DFT results

transition-state theory on rev-vdW-DF2//r²SCAN+rVV10 run on bare W(110), reaction HfCp(NMe2)3 → C11H22HfN3* + H* (by C-H scission; HfCp(NMe2)3 = (cyclopentadienyl)tris(dimethylamido)hafnium) at a full inhibitor layer of 3-hexyne (bound by hexyne → C6H9* + ½ H2; 3.4 per nm²), less one molecule per cell,, 1.48 nm² cell, gas at 10 Pa (remark: not checked against measurements; with estimated vibrations) finished: Arrhenius activation energy of the reaction from the adsorbed state (250 °C) = 1.13 eV, log10 of the rate constant of the reaction from the adsorbed state in s⁻¹ (250 °C) = 2.3, log10 of the reverse rate constant in s⁻¹ (250 °C) = 8.2, log10 of the reaction probability per collision (250 °C) = -11.0
transition-state theory on optB88-vdW//r²SCAN+rVV10 run on bare Ru(0001) surface, reaction HfCp(NMe2)3 → C11H22HfN3* + H* (by C-H scission; HfCp(NMe2)3 = (cyclopentadienyl)tris(dimethylamido)hafnium) at a full inhibitor layer of thiophene (bound by thiophene → C4H4S*; 2.5 per nm²), supercell area 1.57 nm², p_gas = 10 Pa (remark: not checked against measurements; with estimated vibrations) finished: Arrhenius activation energy of the reaction from the adsorbed state (250 °C) = 0.66 eV, log10 of the rate constant of the reaction from the adsorbed state in s⁻¹ (250 °C) = 2.0, log10 of the reverse rate constant in s⁻¹ (250 °C) = 12.6, log10 of the reaction probability per collision (250 °C) = -7.6
transition-state theory on optB88-vdW//r²SCAN+rVV10 run on amorphous Si3N4 with 4.3 NH2 and 4.3 NH per nm², reaction CH3O3S* + H2 → MeSO3H + H* at a full inhibitor layer of methanesulfonic acid (bound by MeSO3H + NH2* → CH3SO3* + NH3; 3.4 per nm²), 1.16 nm² cell, gas at 10 Pa (remark: r2SCAN+rVV10 missed its lab check on layers' densities and losses; its edge-sharing tetrahedra may be unusually reactive; one patch of a glass that a learned potential made; the slab has a lower form) finished: Arrhenius activation energy of the reaction from the adsorbed state (250 °C) = 2.22 eV, log10 of the rate constant of the reaction from the adsorbed state in s⁻¹ (250 °C) = -11.8, log10 of the reverse rate constant in s⁻¹ (250 °C) = 0.4, Arrhenius activation energy of desorption of the gaseous product (250 °C) = 0.65 eV, log10 of the rate constant of desorption of the gaseous product in s⁻¹ (250 °C) = 9.8, log10 of the reaction probability per collision (250 °C) = -24.4
transition-state theory on ωB97M-V//r²SCAN+rVV10 run on a-SiO2 with an OH site density of 4.1 sites/nm², reaction O-H* + HfCp(NMe2)3 → O-Hf(C5H5)(NMe2)2* + HNMe2 (HfCp(NMe2)3 = (cyclopentadienyl)tris(dimethylamido)hafnium) at a full inhibitor layer of acetic acid (bound by AcOH + OH* → C2H3O2* + H2O; 3.4 per nm²), supercell area 1.45 nm², p_gas = 10 Pa (remark: not checked against measurements; an unconfirmed saddle; one patch of a glass that a learned potential made; the slab has a lower form; with estimated vibrations) finished: Arrhenius activation energy of the reaction from the adsorbed state (250 °C) = 0.49 eV, log10 of the rate constant of the reaction from the adsorbed state in s⁻¹ (250 °C) = 5.5, log10 of the reverse rate constant in s⁻¹ (250 °C) = 11.8, log10 of the reaction probability per collision (250 °C) = -6.4
transition-state theory on optB88-vdW//r²SCAN+rVV10 run on bare Cu(111) surface, reaction [C4H9S]* + Ta(NMe2)5 → NMe2* + [C4H9S]Ta(NMe2)4 (Ta(NMe2)5 = pentakis(dimethylamido)tantalum) at a full inhibitor layer of butanethiol (bound by BuSH → C4H9S* + ½ H2; 6.1 per nm²), supercell area 1.48 nm², p_gas = 10 Pa (remark: not checked against measurements; a surface atom is drawn up, over an unknown barrier; an inhibitor lifts off the surface, over an unknown barrier; from a constrained structure, not a true saddle; includes a rearrangement of the surface; the top may be a constrained point on the way into the layer; with estimated vibrations) finished: Arrhenius activation energy of the reaction from the adsorbed state (250 °C) = 2.60 eV, log10 of the rate constant of the reaction from the adsorbed state in s⁻¹ (250 °C) = -11.0, log10 of the reaction probability per collision (250 °C) = -24.6
transition-state theory on rev-vdW-DF2//r²SCAN+rVV10 run on clean TiN(100), reaction Ru(PhEt)(Et-chd) → Ru(PhEt)* + Et-chd* (Ru(PhEt)(Et-chd) = (1-ethyl-1,4-cyclohexadiene)(ethylbenzene)ruthenium) at a full inhibitor layer of pyridine (bound by pyridine → C5H4N* + ½ H2; 4.5 per nm²), less one molecule per cell,, supercell area 1.78 nm², p_gas = 10 Pa (remark: not checked against measurements; from a constrained structure, not a true saddle; its electronic state is in doubt; with estimated vibrations) finished: Arrhenius activation energy of the reaction from the adsorbed state (250 °C) = 4.62 eV, log10 of the rate constant of the reaction from the adsorbed state in s⁻¹ (250 °C) = -30.6
transition-state theory on rev-vdW-DF2//r²SCAN+rVV10 run on amorphous Al2O3 with 7.2 OH per nm², reaction O-H* + MoCl5 → O-MoCl4* + HCl at a full inhibitor layer of pyrrole (bound by pyrrole + OH* → C4H4N* + H2O; 2.7 per nm²), less one molecule per cell,, 1.11 nm² cell, gas at 10 Pa (remark: not checked against measurements; an unconfirmed saddle; one patch of a glass that a learned potential made; the slab has a lower form; with estimated vibrations) finished: Arrhenius activation energy of the reaction from the adsorbed state (400 °C) = 0.90 eV, log10 of the rate constant of the reaction from the adsorbed state in s⁻¹ (400 °C) = 6.5, log10 of the reverse rate constant in s⁻¹ (400 °C) = 10.2, log10 of the reaction probability per collision (400 °C) = -0.4